Q: What does r2SCAN give for Cu at infinite dilution in Ta2ZrC3 [C2/m, #12]?
A: The enthalpy of dissolution per Cu atom is 2.84 eV, the Cu solution enthalpy at saturation is 2.84 eV, the relaxation volume of the Cu solute is 8.5 Å³ and the solution enthalpy difference (at saturation minus from the element) is 0.00 eV.

Q: What does r2SCAN give for Cu at infinite dilution in U2CN2 [P-3m1, #164]?
A: The enthalpy of dissolution per Cu atom is 1.69 eV, the Cu solution enthalpy at saturation is 1.69 eV, the relaxation volume of the Cu solute is 13.3 Å³ and the solution enthalpy difference (at saturation minus from the element) is 0.00 eV.

Q: What does r2SCAN give for Cu at infinite dilution in Mo3C2 [R-3c, #167]?
A: The enthalpy of dissolution per Cu atom is 1.38 eV, the Cu solution enthalpy at saturation is 1.38 eV, the relaxation volume of the Cu solute is -1.5 Å³ and the solution enthalpy difference (at saturation minus from the element) is 0.00 eV.

Task: estimate the r2SCAN result for Cu at infinite dilution in NbZr2C3 [C2/m, #12].
Answer: enthalpy of dissolution per Cu atom 2.66 eV, Cu solution enthalpy at saturation 2.66 eV, relaxation volume of the Cu solute 9.2 Å³ and solution enthalpy difference (at saturation minus from the element) 0.00 eV